Calculated properties

ordered In$_{0.5}$Ga$_{0.5}$N (P3m1, trigonal) (ε$_{biax}$ = +2% in the (10$\bar{1}$0) plane) was studied in PET-OMat-S (machine-learned potential), where its lowest optical phonon at the zone centre (negative if imaginary) equals 108.0 cm⁻¹.
TiWPtCu (P4mm, tetragonal) was studied in EAM (force field) (remark: doubtful: it relaxed to a cell whose proportions differ from the given one's by over 8%), where its lowest optical phonon at the zone centre (negative if imaginary) equals 100.3 cm⁻¹.